Computed values

When V substituting for Mo (site 3 of 3) in Ta6WMo5 (C2/m) (1 in 10) is calculated with optPBE-vdW (remark: doubtful: it includes the strain energy of another functional's geometry), the ΔE_sub is 0.44 eV.
We ran PBEsol on Ru substituting for Ir in BaIrRhCu (R3m) (1 in 8) (remark: doubtful) and found that its total spin magnetic moment of the cell is 5.104 μB.
We ran r2SCAN on the Rb2TeO2F4 (110) surface (C2/m) (15.6 Å thick film) and found that its ionization potential is 5.95 eV.
We ran r2SCAN on a (001)-oriented slab of Ni2Al5 (around 10 angstroms thick, outermost aluminum swapped out for indium) and found that its vacuum work function is 4.57 eV.
When Hf3ZrC4 (P4/mmm) is calculated with r2SCAN, the V/N is 12.6 Å^3/atom.
We ran WC on Cu2Al (Cmcm) and found that its calculated energy band gap is 0.00 eV.
We ran PBEsol on the Co2PtNi2Al5 (101) surface (P4/mmm) (5.5 Å thick film) and found that its surface energy per unit area is 2.43 J/m^2.
When a P-on-Te substitution (P_Te) (site 2 of 3) in a sheet of Hf2TaS3Te3 (1 in every 9 substituted) is calculated with HSE06, the vacuum work function is 4.81 eV.
When the α-cristobalite silica (001) surface (P4_12_12) (12.3 Å thick film) is calculated with N12-SX, the conduction band minimum below the vacuum level is 3.54 eV. Measurements on SiO2 (phase not stated) find an electron affinity of 0.9 eV.
We ran r2SCAN on the AgCuZn2 (100) surface (I-4m2) (5.6 Å thick film) and found that its DOS within ~0.2 eV of E_F is 0.286 states/eV per atom.
We ran HSE06 on a (110)-oriented slab of Ti3WIr2 (approximately 9 Å thick, {110} in cubic notation, with cobalt replacing the outermost iridium) and found that its calculated energy band gap is 0.00 eV.
When a neutral Hf vacancy defect (Vac_Hf) in HfPd2In (P4/mmm) (32-site supercell) is calculated with PBEsol, the DOS within ~0.4 eV of E_F is 0.530 states/eV per atom.